Calculated properties

| Formula | Symmetry | System | Method | Remark | ω_max(Γ) [cm^-1] |
|---|---|---|---|---|---|
| In4V2O7 | P-3m1 | - | PET-MAD-S 1.6 (machine-learned potential) | without LO-TO splitting | 870 |
| YGaO3 | #156 | - | RPBE | doubtful: it relaxed to a cell whose proportions differ from the given one's by over 8%; without LO-TO splitting | 717 |
| ordered W0.5Mo0.5Te2 | - | 2D sheet, biaxially strained in plane by +0.8% | DFT (PBE) | without LO-TO splitting | 276 |
| HfCo2 | #227 | - | DFT-LDA | without LO-TO splitting | 339 |
| HfWO4 | #7 | - | MACE-MPA-0 (machine-learned potential) | without LO-TO splitting | 622 |
| HfMoSe5 | #107 | - | DFT (PBE) | without LO-TO splitting | 301 |
| Ga2AlPAs2 | #156 | biaxial ε∥ = -0.75%, (11-20) plane | r2SCAN meta-GGA | without LO-TO splitting | 423 |
| gold(I) iodide (AuI) | #186 | - | DFT (PBE) | without LO-TO splitting | 117 |
| Zn2InAlO5 | #194 | biaxial ε∥ = -1%, (0001) plane | DFT (PBEsol) | without LO-TO splitting | 709 |
| RuRhCo2 | #12 | - | PET-OMat-S (machine-learned potential) | without LO-TO splitting | 240 |
| Cd3BeS2Se2 | #35 | - | r2SCAN meta-GGA | without LO-TO splitting | 461 |
| CsRbAl2Cl6 | #216 | - | PET-OMat-S (machine-learned potential) | without LO-TO splitting | 298 |
| WMoS4 | - | sheet, -2% biaxial strain in its plane | PET-OMat-S (machine-learned potential) | without LO-TO splitting | 456 |
| ordered GeS0.5Se0.5 | - | 2D sheet, biaxially strained in plane by +0.5% | DFT (PBE) | doubtful: it relaxed to a cell whose proportions differ from the given one's by over 8%; without LO-TO splitting | 299 |
| CoAu2Ag | C2/m | - | EAM (force field) | without LO-TO splitting | 193 |
| Pb2TiRuO6 | #123 | - | MACE-MPA-0 (machine-learned potential) | without LO-TO splitting | 621 |